Calculated properties

Formula & Space group & Method & Remark & Energy relative to the composition-weighted average of Bi$_{2}$TaSbO$_{8}$ and In$_{2}$TaSbO$_{8}$ in their Cm forms [meV/atom] \\
\hline
monoclinic InBiTaSbO$_{8}$ & Cm, No. 8 & PBEsol & doubtful: the cell and its end members may not have kept one structure & 20.75 \\